Simulation summary

According to PET-OMAD-S+D3(BJ) (machine-learned potential), O1-NiO2 [P-3m1] (-1.6% uniaxial strain along [1-100]) has a mean atomic volume of 9.7 Å^3/atom.